Q: What does r²SCAN give for wurtzite-type AlN with calcium substituted on 25% and silicon on 25% of the cation sites (zero stress, one Al24Ca12Si12N48 special quasirandom structure (SQS), single-domain) (remark: the same calculation in r2SCAN+rVV10 missed its lab check; functionals disagree widely)?
A: The piezoelectric charge constant d33 is 4.9 pm/V and the thin-film piezoelectric coefficient d33,f along c, substrate-clamped is 2.78 pm/V.

Q: What does harmonic transition-state theory on rev-vdW-DF2 give for the reaction Ir(EtCp)(chd)* + O* → Ir(cyclo[C(CHCH3)CHCHCHCH])(chd)* + OH* on Ir(211) (chd: 1,3-cyclohexadiene) (remark: this method missed its lab check on barriers)?
A: The log10 k_fwd (s⁻¹ per site, unit coverages) at 200 °C is -6.3, the log10 k_fwd (s⁻¹ per site, unit coverages) at 300 °C is -3.0, the log10 k_fwd (s⁻¹ per site, unit coverages) at 400 °C is -0.6 and the log10 k_b (s⁻¹ per site, unit coverages) at 300 °C is -10.9.

Task: estimate the HSE06 on r²SCAN+rVV10 geometries result for w-Al0.75Sc0.25N:(Mg,O) with Mg substituting 4.17% of cations and O substituting 4.17% of anions (no applied stress, one quasirandom Al34Sc12Mg2N46O2 supercell, single-domain homogeneous reversal by way of the h-BN-type structure) (remark: not checked against measurements).
Answer: energy barrier for polarization reversal 111.8 meV per formula unit

Task: estimate the HSE06 (partly with r²SCAN force constants) + T-matrix and Boltzmann transport result for a Ga substitutional (GaGe) in alpha-Ge (q = -1, n_def = 1 × 10²⁰ cm⁻³, no scattering by free carriers) (remark: the same calculation in r2SCAN missed its lab check on dopants that give free carriers).
Answer: κ_ph at 300 K for a 20 nm phonon-boundary scattering length 8.50 W/m·K, κ_ph at 300 K for a 100 nm phonon-boundary scattering length 19.2 W/m·K and κ_ph at 300 K for a 1000 nm phonon-boundary scattering length 36.4 W/m·K